When a Zn atom (bonded to 3 O; to 4 O without the defect; 1.90 Å from the defect) at an O vacancy (charge 0; the missing O was bonded to 1 In and 3 Zn; nearest metals Zn at 1.7 Å, Zn at 1.9 Å, Zn at 2.0 Å, In at 2.6 Å and Zn at 3.1 Å) in amorphous In-Zn mixed oxide with a molar In-to-Zn ratio of 1:5 is calculated with HSE06 on r²SCAN geometries (remark: such values missed their lab check; a learned potential made the glass; it may ionize in a larger cell), the quadrupole coupling C_Q of ⁶⁷Zn is -25.5 MHz.
When a Zn atom (bonded to 4 O at 1.90 to 2.01 Å) in amorphous Ga-Zn mixed oxide with a molar Ga-to-Zn ratio of 1:1 (pristine structure from quench run 7) is calculated with HSE06 on r²SCAN geometries (remark: such values missed their lab check; a learned potential made the glass), the quadrupole coupling C_Q of ⁶⁷Zn is 22.4 MHz.
When a Zn atom (bonded to 4 O at 1.87 to 2.07 Å) in amorphous Ga-Zn mixed oxide with a molar Ga-to-Zn ratio of 1:2 (pristine structure from quench run 7) is calculated with HSE06 on r²SCAN geometries (remark: such values missed their lab check; a learned potential made the glass; the sign means little, as η is near 1), the quadrupole coupling C_Q of ⁶⁷Zn is 20.9 MHz.
When a Zn atom (bonded to 4 O; 2.43 Å from the defect) at interstitial H (charge -1; as a hydroxyl; nearest metals Zn at 2.4 Å, Zn at 2.6 Å, Zn at 2.7 Å, Zn at 2.7 Å and Zn at 2.7 Å) in amorphous Ga-Zn mixed oxide with a molar Ga-to-Zn ratio of 1:5 is calculated with r²SCAN (remark: such values missed their lab check; a learned potential made the glass; metals trap two of the electrons, and in HSE06 such forms are almost never as stable as charge +1; includes a lasting rearrangement of the glass), the quadrupole coupling C_Q of ⁶⁷Zn is -18.7 MHz and the field-gradient asymmetry η is 0.74.
We ran LAK on r²SCAN geometries on a Zn atom (bonded to 3 O; 3.69 Å from the defect) at an O vacancy (charge 0; the missing O was bonded to 3 In and 1 Zn; nearest metals In at 2.2 Å, In at 2.3 Å, Zn at 2.4 Å, Zn at 3.2 Å and Zn at 3.2 Å) in amorphous indium gallium zinc oxide with an atomic ratio of In:Ga:Zn = 2:1:3 (remark: such values missed their lab check; a learned potential made the glass; it may ionize in a larger cell; includes a lasting rearrangement of the glass) and found that its quadrupole coupling C_Q of ⁶⁷Zn is -18.8 MHz.
We ran HSE06 on r²SCAN geometries on a Zn atom (bonded to 4 O at 1.93 to 2.03 Å) in amorphous Ga-Zn oxide (Ga:Zn = 2:1) (defect-free, quenched sample 8) (remark: such values missed their lab check; a learned potential made the glass) and found that its quadrupole coupling C_Q of ⁶⁷Zn is 11.0 MHz.